First-principles data

## LuS(10-10) surface (P6_3/mmc), 9.4 Å thick
PBEsol results
mean nearest-neighbor separation: 2.647 Å
slab thickness between the outermost nuclei: 8.235 Å
minimum atomic pair distance r_min: 2.619 Å

## InCu3O2(100) surface (P2), 9.1 Å thick
PBE results
mean nearest-neighbor separation: 1.938 Å
minimum atomic pair distance r_min: 1.834 Å

## In2GaAs3(100) surface (I-4m2), 8.4 Å thick
PBEsol results
mean nearest-neighbor separation: 2.542 Å
slab thickness between the outermost nuclei: 6.928 Å
minimum atomic pair distance r_min: 2.446 Å

## WC-type NbN(11-20) surface, 5.9 Å thick
PBE results
mean nearest-neighbor separation: 2.119 Å
slab thickness between the outermost nuclei: 4.231 Å
minimum atomic pair distance r_min: 2.058 Å

## SrCo2As2(101) surface (I4/mmm), 7.4 Å thick
PBEsol results
mean nearest-neighbor separation: 2.423 Å
slab thickness between the outermost nuclei: 6.257 Å
minimum atomic pair distance r_min: 2.210 Å

## LaSb2 (Cmce), (110) surface, 9.0 Å film
PBE results
mean nearest-neighbor separation: 3.016 Å
slab thickness between the outermost nuclei: 7.752 Å
minimum atomic pair distance r_min: 2.873 Å

## Li2VAlO4, (100) surface slab, ~10 Å thick, indexed on the ordered crystal's axes, outermost V replaced by Cr
PBEsol results
mean nearest-neighbor separation: 1.853 Å
vertical distance between the top and bottom atoms: 8.549 Å
substituent–host NN distance in the slab: 1.874 Å

## Ti6CN5(100) surface (C2/m), 4.5 Å thick
PBE results
mean nearest-neighbor separation: 2.067 Å
slab thickness between the outermost nuclei: 2.962 Å
minimum atomic pair distance r_min: 2.019 Å

## ZrTiSi2(100) surface (Pmn2_1), 5.5 Å thick
PBEsol results
mean nearest-neighbor separation: 2.487 Å
slab thickness between the outermost nuclei: 3.891 Å
minimum atomic pair distance r_min: 2.387 Å

## Fe5PtNi4(110) surface (Pmmm), 8.4 Å thick
PBE results
mean nearest-neighbor separation: 2.481 Å
slab thickness between the outermost nuclei: 6.525 Å
minimum atomic pair distance r_min: 2.464 Å

## příbramite (CuSbSe2), (010) surface, 10.1 Å thick
PBE results
mean nearest-neighbor separation: 2.439 Å
slab thickness between the outermost nuclei: 8.294 Å
minimum atomic pair distance r_min: 2.366 Å

## NbW2Si6(001) surface (Fmmm), 20.5 Å thick
PBEsol results
mean nearest-neighbor separation: 2.590 Å
slab thickness between the outermost nuclei: 18.38 Å
minimum atomic pair distance r_min: 2.509 Å